DFT results

Crystal  Case  Functional  Remark  Result
OH-terminated amorphous Al2O3 (7.2 OH nm⁻²)  reaction O-H* + RuO4 → O-RuO3(OH)*, lateral cell area 1.11 nm², under 10 Pa of gas  transition-state theory on rev-vdW-DF2//r2SCAN+rVV10  this method missed its lab check on sticking probabilities; includes a surface proton's move; one patch of a glass that a learned potential made; the slab has a lower form  Arrhenius activation energy of the reaction from the adsorbed state (250 °C) 1.41 eV; log10 of the rate constant of the reaction from the adsorbed state in s⁻¹ (250 °C) -1.7; log10 of the forward rate per site in s⁻¹, ignoring the reverse reaction (250 °C) -7.9
bare W(110) surface  H2 adsorbed on a full inhibitor layer of benzenethiol (bound by PhSH → C6H5S* + ½ H2; 2.0 per nm²), in-plane cell area 1.48 nm²  rev-vdW-DF2//r2SCAN+rVV10  r2SCAN+rVV10 missed its lab check on layers' densities and losses  molecular adsorption energy (negative if bound) -0.06 eV